First-principles data

We ran r²SCAN on TiMoCo₆ (space group P4/mmm, #123) and found that its lattice constant a is 3.547 Å and its lattice parameter c is 7.087 Å.
When InAu (space group Pm3̄m, #221) is calculated with GW (G₀W₀@PBEsol), the average DOS within approximately ±0.4 eV of the Fermi level is 0.394 states/eV per atom.
We ran r²SCAN on LaTl₂BiSe₄ (space group P2/m, #10) and found that its lattice constant a is 7.520 Å, its unit-cell parameter b is 4.349 Å and its lattice parameter c is 8.065 Å.
We ran HSE on the (001) surface plane of Y₂Zr₂N₃ (space group C2/m, #12) (16.6 Å film) and found that its vacuum work function is 3.63 eV.
We ran HSE on Bi substituting for As in CdSnAs2 (space group P-4m2) (1 in 16) and found that its calculated occupied-unoccupied gap is 0.101 eV.
When a neutral missing Hf atom in Hf₂PtS₆ (space group P3̄m1, #164) (36-atom cell, from the pure elements) is calculated with SevenNet-0+D3(BJ) (machine-learned potential), the defect formation enthalpy ΔH_f is 7.98 eV.
When the (100) surface plane of NbNi₂Al₅ (space group I4/mmm, #139) (7.9 Å film) is calculated with HSE (remark: doubtful: it includes the strain energy of another functional's geometry), the γ_surf is 1.85 J/m2.
When the (100) surface plane of Ga₅P₂As₂Sb (space group C2, #5) (13.4 Å film) is calculated with GGA-PBEsol, the nearest-neighbor distance averaged over all atoms is 2.417 Å, the z_max − z_min of the slab's atomic positions is 12.20 Å and the shortest interatomic distance d_min is 2.326 Å.
We ran r²SCAN on the (10-11) surface of CoNi (space group P-3m1) (6.2 Å film) and found that its net spin moment is 1.35 μB per atom.
When a two-dimensional (2D) nanosheet of CaTlBr₃ (space group P2₁/m, #11) (2 layers) is calculated with r²SCAN+rVV10, the valence band maximum below the vacuum level is 6.64 eV.
When Zr₅NbC₅ (space group C2/m, #12) is calculated with GGA-PBEsol, the average DOS within approximately ±0.4 eV of the Fermi level is 0.333 states/eV per atom.
When BaPd2InAl (space group P4/nmm) is calculated with GGA-PBEsol (remark: without LO-TO splitting), the highest phonon wavenumber at q = 0 (without LO–TO splitting) is 269 cm-1.
We ran r²SCAN+rVV10 on a neutral Se vacancy (site 1 of 5) in Sn3Ge2Se10 (space group P-3m1) (45-atom cell, from the pure elements) (remark: doubtful: it relaxed to a cell whose proportions differ from the given one's by over 8%) and found that its defect formation enthalpy ΔH_f is 1.99 eV.
When a Lu-on-Ba substitution in barium titanate (BaTiO₃) (space group Amm2, #38) (1 in 8) is calculated with PET-OMat-S (machine-learned potential), the substitutional energy is -0.41 eV.
We ran HSE on Cd₃Mg₃Se₅Te (space group Cm, #8) and found that its cell volume per atom is 28.7 Å³/atom.
When the (110) surface plane of Ti₄TaAl₅ (space group P4/mmm, #123) (5.9 Å film) is calculated with HSE (remark: doubtful: it includes the strain energy of another functional's geometry), the γ_surf is 1.97 J/m2.
When a neutral Hf-on-Ga antisite in Hf2GaAl3 (space group R-3m) (24-atom cell, from the pure elements) is calculated with GGA-PBEsol, the defect formation enthalpy ΔH_f is 1.86 eV.
We ran PBEsol+DMFT on In substituting for Zn in Mn3Pd4Zn (space group I4/mmm) (1 in 4) and found that its highest long-lived on-site d-electron moment in the paramagnetic (PM) phase is 4.030 μ_B and its instantaneous d-shell moment (maximum over sites) is 4.109 μ_B.
When an Ir-on-Pt substitution (site 1 of 3) in Y₂Pt₄Al₃Sn (space group C222, #21) (1 in 12) is calculated with MS1, the average DOS within approximately ±0.4 eV of the Fermi level is 0.430 states/eV per atom.
We ran HSE on the (110) surface plane of ScPd (space group Cmcm, #63) (9.4 Å film) and found that its vacuum work function is 2.71 eV.
When TiAuAl₂ (space group P4/mmm, #123) is calculated with GGA-PBEsol, the E_form is -0.55 eV atom⁻¹.
We ran GGA-PBEsol on a Ni-on-Au substitution in HfAuIn (space group P6̄m2, #187) (1 in 12) (remark: doubtful) and found that its substitutional energy is 0.35 eV.
We ran BEEF-vdW on a Mo-on-Nb substitution in Hf₂NbWC₄ (space group P1̄, #2) (1 in 4) and found that its average DOS within approximately ±0.4 eV of the Fermi level is 0.301 states/eV per atom.
We ran r²SCAN on a Sb-on-Ge substitution (site 5 of 8) in ordered Sn₀.₁₈₇₅Si₀.₃₁₂₅Ge₀.₅ (space group R3m, #160) (1 in 24) and found that its substitutional energy is 0.81 eV.
We ran r²SCAN+rVV10 on a Cd-on-Al substitution in K₃AlO₃ (space group C2/m, #12) (1 in 4) and found that its total magnetic moment per cell is 1 μ_B and its maximum local spin moment is 0.390 μ_B.
We ran HSE on the (001) surface plane of marcasite-type nickel diselenide (3.6 Å film) (remark: doubtful: it includes the strain energy of another functional's geometry) and found that its γ_surf is 0.14 J/m2.
We ran BEEF-vdW on the (101) surface plane of Ag₉Cu (space group P4/mmm, #123) (11.3 Å film) and found that its average DOS within approximately ±0.2 eV of the Fermi level is 0.290 states/eV per atom.
We ran GGA-PBEsol on the (0001) surface plane of RbMo₃Se₃ (space group P6₃/m, #176) (4.5 Å film) and found that its E_vac − E_CBM is 4.16 eV.
When the (112̄0) surface plane of rubidium hydrosulfide (RbHS) (space group R3m, #160) (7.7 Å film) is calculated with GGA-PBEsol, the γ_surf is 0.19 J/m2.
When a (110) thin film of ScHf₃Pt₂ (about 8 Å thick (on the ordered crystal's own axes)) is calculated with GGA-PBEsol, the average DOS within approximately ±0.2 eV of the Fermi level is 0.959 states/eV per atom.
When a (110) thin film of lead dioxide (PbO₂) (about 9 Å thick, with Se for the outermost O) is calculated with HSE, the E_vac − E_CBM is 5.70 eV.
When a neutral S vacancy (3-fold site) in PbCd5S2Se4 (space group Cm) (36-atom cell) is calculated with GGA-PBEsol, the calculated widest band gap in the vicinity of the Fermi level is 0.854 eV and the calculated occupied-unoccupied gap is 0.854 eV.